With BEEF-vdW, we obtain for Cu₃Hg₂ [C2/m] a mean atomic volume of 16.9 Å³ per atom. With PBEsol, we obtain for GaK₂H₅ [P4/mmm] (remark: without LO-TO splitting) a maximum zone-center phonon frequency (no LO-TO splitting) of 1427 cm⁻¹.